Calculated properties

Formula & Symmetry & Method & net magnetic moment μ [μB/atom] \\
\hline
tetragonal HgMg2Se4Zn & No. 121 & r2SCAN & 0.00 \\
rhombohedral Nb6Ni6Zn & No. 166 & r2SCAN & 0.09 \\